Simulation summary

We ran DFT (r2SCAN) on substitutional Bi complexed with substitutional Sn in c-elemental silicon (q = +1) (remark: such values missed their lab check; one k-point can split like atoms by about 0.3 eV; the frozen core may make Si's shifts 10 to 20% too large) and found that its initial-state Si 2p binding-energy shift from the perfect crystal (mean over 3 atoms 3.1 Å from the defect's centre) is 0.23 eV, its initial-state Si 2p binding-energy shift from the perfect crystal (mean over 3 atoms 3.3 Å from the defect's centre) is 0.58 eV, its initial-state Si 2p binding-energy shift from the perfect crystal (mean over 5 atoms 4.1 Å from the defect's centre) is 0.33 eV, its initial-state Si 2p binding-energy shift from the perfect crystal (mean over 3 atoms 4.9 Å from the defect's centre) is 0.21 eV and its initial-state Si 2p binding-energy shift from the perfect crystal (mean over 3 atoms 5.0 Å from the defect's centre) is 0.29 eV.